Simulation summary

PBEsol predicts that Ge₃Si₂C (P3m1) has an electronic density of states near the Fermi level (within about 0.4 eV) of 0.153 states/eV per atom.
r2SCAN+rVV10 gives As incorporated on the Ge sublattice in HfGe (P3̄m1) (25% As-doped) an electronic density of states near the Fermi level (within about 0.4 eV) of 0.652 states/eV per atom.
LAK predicts that Cu substituting for Ni in CoNiGeSi (Pmm2) (25% Cu) (remark: doubtful: the average over energy may be far from the value at the Fermi level itself, and can even change the other way) has an electronic density of states near the Fermi level (within about 0.4 eV) of 0.472 states/eV per atom.
PBE gives NiPS (P2₁3) an electronic density of states near the Fermi level (within about 0.4 eV) of 0.519 states/eV per atom.
r2SCAN predicts that Nb₂TaTiN₄ (P3m1) has an electronic density of states near the Fermi level (within about 0.4 eV) of 0.292 states/eV per atom.
r2SCAN gives HgMnO3 (Pm-3m) (remark: doubtful) an electronic density of states near the Fermi level (within about 0.4 eV) of 0.161 states/eV per atom and a spin polarization near the Fermi level of 21.20 %.
PBEsol gives Sn₃AlWTi (Cc) an electronic density of states near the Fermi level (within about 0.4 eV) of 0.575 states/eV per atom.
PBE gives a neutral Zr antisite on the Al site in Al₂Zr₄CN (P3̄m1) (32 atoms/cell) an electronic density of states near the Fermi level (within about 0.4 eV) of 0.494 states/eV per atom.